First-principles data

formula  case  functional  remark  EA [eV]
ZrSSe  sheet, on the lattice of PtSSe  DFT-PBEsol  -  5.28
zinc(II) chloride  sheet  DFT-HSE06  -  2.46
Ge2SbScSe5  sheet, -1% biaxial strain in its plane  DFT-r2SCAN  doubtful  3.84
AgP2BiSe6  sheet  DFT-PBE  doubtful  4.28